strained cells' stresses (r2SCAN) predicts that NaLiCo2S4 (space group P-3m1) (temperature: 300, bands: hse06, carriers: holes, doping: 19) has a longitudinal (P-wave) modulus fed into AMSET of 149 GPa.
r2SCAN+rVV10 gives ScSI (space group Pmmn) a calculated minimum direct band gap of 2.05 eV.
DFT (PBEsol) gives TiGe (space group Pnma) a phonon-limited resistivity along the most conductive direction at 300 K of 26.06 μΩ-cm, a maximum-to-minimum directional resistivity ratio of 1.06, an electron-phonon resistivity at 77 K in the Ziman approximation of 2.99 μΩ-cm, a phonon-limited temperature coefficient of resistivity α (300 K) of 0.39 % per K, a Drude scattering time τ at 300 K of 45.2 fs and a ħω_p (PBEsol) of 2.00 eV.
r2SCAN meta-GGA predicts that PbRb2F6 (space group P-3m1, No. 164) has a calculated band gap of 4.37 eV.
Boltzmann equation in PET-MAD, on a structure that the potential relaxed and DFT didn't gives ZnBeGeO4 (space group Pnma) (temperature: 300) a mean LTC at 300 K (phonon Boltzmann equation, machine-learned force field) of 7.25 W m-1 K-1, a κ_L along the highest-κ_L direction (BTE, MLIP, 300 K) of 9.35 W m-1 K-1, a lowest directional lattice thermal conductivity at 300 K from the Boltzmann transport equation with a machine-learning interatomic potential of 4.03 W m-1 K-1, a ratio of κ_L along the most conductive direction to that along the least conductive at 300 K (Boltzmann transport, ML interatomic potential) of 2.32, a κ_L,avg (300 K, isotopically pure, BTE, MLIP) of 7.38 W m-1 K-1 and a mean frequency-normalised phonon linewidth at 300 K from MLIP-based Boltzmann transport of 1.7 %.
r2SCAN meta-GGA predicts that Os2BeSi (space group P4/mmm) has a ΔE_f of -0.24 eV per atom.
HSE06 hybrid DFT predicts that YOS (space group I4/mmm, No. 139) has a calculated minimum direct band gap of 3.11 eV.
r2SCAN meta-GGA gives NiW2Hf3Si3 (space group Amm2, No. 38) a calculated band gap of 0.00 eV.
r2SCAN meta-GGA predicts that Pd5CaP (space group P4/mmm, No. 123) has an average volume per atom of 16.1 Å^3/atom.
r2SCAN+rVV10, for the best-conducting or the mean polarisation gives TaSiAs (space group P4/nmm, No. 129) (remark: above a zero of ε1 at 0.67 eV that is too damped to count) a ħω_p of the lowest plasmon (most conductive polarisation or polarisation average) of 21.43 eV.
r2SCAN+rVV10 gives RbCl5 (space group Cm) a ΔE_f of -0.88 eV per atom.
r2SCAN+rVV10 gives TaTi3C2N2 (space group R-3m, No. 166) a smallest eigenvalue of the plasma frequency tensor of 6.57 eV.
r2SCAN+rVV10 gives CsRbSnF4 (space group Pnma) an average volume per atom of 22.3 Å^3/atom.
r2SCAN+rVV10 predicts that Cs2BeSiS4 (space group C2) (remark: without LO-TO splitting) has a highest-frequency Γ mode without LO–TO splitting of 605 cm-1.
r2SCAN+rVV10 predicts that BiPbLi2 (space group I4/mmm, No. 139) (non-spin-polarized) has a ΔE_f of -0.37 eV per atom.
r2SCAN+rVV10 gives SnLu2I2 (space group P-3m1, No. 164) a density of 7.18 g/cm^3, a signed distance to the hull of all other phases (positive above) of 20 meV per atom, a cohesive energy of the solid of 4.27 eV per atom and a DOS at the Fermi level of 0.05 per eV per atom.
r2SCAN meta-GGA gives Mn5CaAs4 (space group P-3m1, No. 164) a ΔE_f of -0.66 eV per atom.
r2SCAN+rVV10 predicts that Pd2Nb (space group Immm, No. 71) has an average volume per atom of 15.4 Å^3/atom.
HSE06 hybrid DFT gives iridarsenite (IrAs2) (space group P2_1/c, No. 14) a calculated minimum direct band gap of 1.58 eV.
r2SCAN+rVV10 gives Cd2NaKP2 (space group Pmma, No. 51) a ΔE_f of -0.41 eV per atom.
DFT (PBE) predicts that ThGeH (space group P-6m2, No. 187) has a ΔE_f of -0.48 eV per atom.
HSE06 hybrid DFT predicts that TiSrBaO4 (space group I4mm, No. 107) has a calculated minimum direct band gap of 3.59 eV.
r2SCAN+rVV10 gives Li2Mg4Hf9N14 (space group C2/m) a ΔE_f of -1.69 eV per atom.
r2SCAN+rVV10 with independent particles and r2SCAN+rVV10's gap, where absorption reaches 1 per μm gives BiSCl (space group P3m1) (remark: by direct transitions alone, 0.13 eV above the indirect gap) a photon energy at which the absorption coefficient reaches 1 μm⁻¹ of 2.04 eV.